* monoclinic HfO$_2$ (P2$_1$/c), hydrogen interstitial adjacent to an aluminum atom occupying a hafnium lattice site, charge +1, spin 1/2, about C1 symmetry, nucleus: Hf with 7 O at 2.03 to 2.20 Å, 2.2 Å from the atom with the most spin: HSE06 (remark: a lower, rearranged state exists; the isotropic part lacks core polarization) isotropic component of the ¹⁷⁷Hf hyperfine tensor -15.6 MHz, axial part (A∥ − A$_{iso}$)/2 of the ¹⁷⁷Hf hyperfine tensor -0.62 MHz